compound, symmetry, system, method, remark, result
Cu2Co3, R-3m, -, MACE-MPA-0 (machine-learned potential), without LO-TO splitting, highest-frequency Γ mode without LO–TO splitting 224 cm⁻¹
Sn6S2PoTe3, C2/m, "uniaxial strain ∥ [010]: +2.25%, transverse dimensions constant", r²SCAN, -, reflectance (589 nm) 65.24 %; real part of the complex refractive index at 589 nm 4.146; imaginary refractive index (589 nm) 4.608; real part of the complex refractive index at 193 nm 1.231; imaginary refractive index (193 nm) 1.479